Computed values

At the DFT-r2SCAN level, Mg4In3Al in P4/mmm shows an absorption of a small sphere in water (400 to 700 nm) of 6.0 μm²/μm³ and an absorption of a small sphere in water (700 to 1350 nm) of 1.3 μm²/μm³.
According to DFT-r2SCAN, the W-Mo-Ru compound WMo2Ru5 in Fmm2 has an absorption of a small sphere in water (400 to 700 nm) of 6.9 μm²/μm³ and an absorption of a small sphere in water (700 to 1350 nm) of 3.0 μm²/μm³.
At the DFT-r2SCAN level, the Ca-Sn compound CaSn3 in Pm-3m shows an absorption of a small sphere in water (400 to 700 nm) of 8.8 μm²/μm³ and an absorption of a small sphere in water (700 to 1350 nm) of 1.7 μm²/μm³.
According to DFT-r2SCAN, the Ba-Au-In compound Ba3Au4In4 in Immm has an absorption of a small sphere in water (400 to 700 nm) of 32 μm²/μm³ and an absorption of a small sphere in water (700 to 1350 nm) of 5.9 μm²/μm³.
At the r²SCAN+rVV10 level, yttrium manganese iron chloride (Y2MnFeCl2) in P3m1 shows an absorption of a small sphere in water (400 to 700 nm) of 16 μm²/μm³ and an absorption of a small sphere in water (700 to 1350 nm) of 5.8 μm²/μm³.
According to DFT-r2SCAN, the Sc-Ru-Sn compound ScRuSn in I4/mmm has an absorption of a small sphere in water (400 to 700 nm) of 12 μm²/μm³ and an absorption of a small sphere in water (700 to 1350 nm) of 4.0 μm²/μm³.
At the DFT-r2SCAN level, Ti6O in P-31c shows an absorption of a small sphere in water (400 to 700 nm) of 12 μm²/μm³ and an absorption of a small sphere in water (700 to 1350 nm) of 4.0 μm²/μm³.
At the DFT-r2SCAN level, the Zr-Ni-Ir-Zn compound Zr3Ni2IrZn3 in P-62m shows an absorption of a small sphere in water (400 to 700 nm) of 12 μm²/μm³ and an absorption of a small sphere in water (700 to 1350 nm) of 7.3 μm²/μm³.
According to DFT-r2SCAN, the Y-Pd-Ga compound Y3Pd7Ga4 in C2/m has an absorption of a small sphere in water (400 to 700 nm) of 18 μm²/μm³ and an absorption of a small sphere in water (700 to 1350 nm) of 5.3 μm²/μm³.
At the DFT-r2SCAN level, the Mg-Au-In compound Mg3Au2In in P4/mmm shows an absorption of a small sphere in water (400 to 700 nm) of 8.9 μm²/μm³ and an absorption of a small sphere in water (700 to 1350 nm) of 1.2 μm²/μm³.
At the DFT-r2SCAN level, barium platinum silicide (BaPt2Si2) in Fddd shows an absorption of a small sphere in water (400 to 700 nm) of 32 μm²/μm³ and an absorption of a small sphere in water (700 to 1350 nm) of 6.1 μm²/μm³.
At the DFT-r2SCAN level, Nb5WMo4 in P4/mmm shows an absorption of a small sphere in water (400 to 700 nm) of 12 μm²/μm³ and an absorption of a small sphere in water (700 to 1350 nm) of 3.8 μm²/μm³.
According to r²SCAN+rVV10, silver rhodium telluride (AgRhTe4) in P2/m has an absorption of a small sphere in water (400 to 700 nm) of 16 μm²/μm³ and an absorption of a small sphere in water (700 to 1350 nm) of 3.8 μm²/μm³.
At the DFT-r2SCAN level, the Mg-Pt-Sn compound Mg2Pt5Sn in Pbam shows an absorption of a small sphere in water (400 to 700 nm) of 14 μm²/μm³ and an absorption of a small sphere in water (700 to 1350 nm) of 2.3 μm²/μm³.
According to DFT-r2SCAN, the Hf-Rh-Zn compound Hf2Rh3Zn in P-3m1 has an absorption of a small sphere in water (400 to 700 nm) of 13 μm²/μm³ and an absorption of a small sphere in water (700 to 1350 nm) of 6.9 μm²/μm³.
According to DFT-r2SCAN, Ca2SnN in Cmcm has an absorption of a small sphere in water (400 to 700 nm) of 23 μm²/μm³ and an absorption of a small sphere in water (700 to 1350 nm) of 3.6 μm²/μm³.